Calculated properties

Compound, Space group, System, Functional, Remark, Result, experimental value
MgSb2Se2S2, C2/m, -, DFT (r2SCAN), -, theoretical density 4.13 g/cc; energy relative to competing phases 6 meV/atom; energy of cohesion 3.22 eV per atom, -
tetragonal lithium iron arsenide, P4/nmm, -, DFT (r2SCAN), -, theoretical density 4.84 g/cc; energy relative to competing phases -11 meV/atom; energy of cohesion 3.53 eV per atom; DOS(E_F) 0.08 per eV per atom, -
MgS, F-43m, -, DD-r2SCANH, -, calculated electronic band gap 5.69 eV, -
tetragonal Y2Mg2Ru, I4/mmm, -, anisotropic Eliashberg theory in r2SCAN, -, anisotropic Eliashberg T_c (r2SCAN) 0.0 K, -
Co5Pt, Cmmm, -, DFT (r2SCAN), -, theoretical density 11.54 g/cc; energy relative to competing phases 37 meV/atom; energy of cohesion 4.93 eV per atom; DOS(E_F) 0.68 per eV per atom, -
tetragonal Al2WO6, P42/mnm, temperature: 300, Boltzmann equation in the hybrid HSE06, -, "orientationally averaged κ_ph at T = 300 K from the BTE with HSE06 force constants 12.92 W/(m K); lowest principal lattice thermal conductivity (LTC) at 300 K from an HSE06 phonon BTE calculation 11.53 W/(m K); ratio of largest to smallest principal lattice thermal conductivity at 300 K from the phonon Boltzmann equation at the HSE06 level 1.18; average phonon linewidth-to-frequency ratio at 300 K from the Boltzmann transport equation with HSE06 1.60 %; fractional contribution of the wave-like channel to κ_ph at T = 300 K (BTE, HSE06 force constants) 5.00 %", -
monoclinic CsAlSe2(130), C2/c, -, DFT (r2SCAN), -, E_surf 0.17 J m-2, -
cubic Co3Be17Al4, P-43m, -, DFT (r2SCAN), -, B_0 147 GPa, -
rhombohedral SrCaYCu2Si2S, R3m, -, DFT (r2SCAN), -, theoretical density 4.22 g/cc; energy relative to competing phases 20 meV/atom; energy of cohesion 4.55 eV per atom; DOS(E_F) 0.18 per eV per atom, -
triclinic MgNb6O16, P1, temperature: 300, Boltzmann equation in r2SCAN, -, "Tr(κ_L)/3 (r2SCAN, T = 300 K) 4.29 W/(m K); smallest eigenvalue of the κ_L tensor at 300 K (r2SCAN-BTE) 3.01 W/(m K); ratio of κ_L in the most conductive direction to that in the least conductive at 300 K (Boltzmann transport, r²SCAN) 1.80; mode-averaged phonon linewidth normalized by frequency at 300 K with the r2SCAN meta-GGA 2.4 %; off-diagonal fraction κ_OD/κ_L at 300 K (BTE, r2SCAN) 19.81 %", -
cubic perovskite barium bismuthate, -, -, G₀W₀@r2SCAN, -, G0W0 band narrowing at the Fermi level (r2SCAN starting point) -6 %; G0W0 occupied bandwidth (r2SCAN starting point) 14.49 eV; G0W0 quasiparticle weight at the Fermi level (r2SCAN starting point) 0.68, -
zinc-blende boron phosphide(311), F-43m, -, DFT (r2SCAN), may be polar, E_surf 2.20 J m-2, -
monoclinic Be2Si2As3P, C2, -, "AMSET without the carriers' screening of phonons (r2SCAN's bands fitted to HSE06's, with spin-orbit coupling)", -, "μ_p at 600 K from AMSET 173 cm²/(V s); thermoelectric power from AMSET for 10¹⁹ holes/cm³ at 600 K 389 uV/K; μ_h (AMSET, 600 K, second-best axis) 168 cm²/(V s); polar optical phonon scattering rate of holes in the pure crystal at 600 K 18.1 per ps; fraction of hole scattering due to polar phonons in the pure crystal at 600 K 80 %; σ (p = 10¹⁹ cm⁻³, 600 K, AMSET) 128 S/cm", -
rhombohedral MgVS2, R-3m, -, hybrid DFT (HSE06), -, calculated smallest direct gap 2.96 eV, -
trigonal ZnGeTe2, P3m1, -, r2SCAN+rVV10, -, magnetic moment 0.00 μB per atom, -
monoclinic TaNbO5, Cc, -, DFT (r2SCAN), -, magnetic moment 0.00 μB per atom, -
tetragonal Ni5SiTe2, I4/mmm, -, "phonons alone in r2SCAN, at 300 K", -, electron MFP at 300 K from r²SCAN 5.2 nm, -
tetragonal AgMg2InTe4, I-42m, -, DD-r2SCANH with spin-orbit coupling, -, DD-r2SCANH minimum direct gap minus fundamental gap 0.00 eV, -
orthorhombic GaGe8As, Imm2, -, DFT (r2SCAN), -, formation energy per atom -0.06 eV per atom, -
hexagonal MgIrB, P6222, -, DFT (r2SCAN), -, "width of the spectral range with hyperbolic behavior 0.00 eV; chroma C* 1; lightness L* 74; a* (+ red, − green) 1; CIE 1976 colour parameter b* 0.0; smallest eigenvalue of the plasma frequency tensor 2.06 eV", -
tetragonal CaCu2O4, I41/a, -, "r2SCAN+U with the gap of HSE06, with independent particles", -, "extinction coefficient κ of the film at a wavelength of 365 nm 1.20; n (film, λ = 365 nm) 3.30", -
cubic Ba2HgSbO6, Fm-3m, -, r2SCAN+rVV10, -, average volume per atom 14.7 Å^3/atom, -
tetragonal MgHg2ZnTe4, I-42m, -, r2SCAN+rVV10, -, theoretical density 6.37 g/cc; energy relative to competing phases 14 meV/atom; energy of cohesion 2.33 eV per atom, -
Bi2Ti2O7, P41212, -, hybrid DFT (HSE06), -, calculated electronic band gap 3.78 eV, Bi2Ti2O7 (Fd-3m): band gap 3.0 eV